First-principles data

Y-Zn-In compound Y2ZnIn in P4/mmm; PBEsol; V/N 23.6 Å3/atom
barium magnesium gold silicide BaMg2AuSi in Fmm2; r2SCAN; V/N 24.4 Å3/atom
titanium rhodium germanide TiRhGe in P63/mmc, (10-10)-oriented surface, 11.2 Å film; PBEsol; surface energy per unit area 2.11 J/m^2
Fe-Pd-Ni compound FePd2Ni6 in C2/m, (010)-oriented surface, 5.3 Å film; HSE03 (remark: doubtful: it includes the strain energy of another functional's geometry); surface energy per unit area 1.60 J/m^2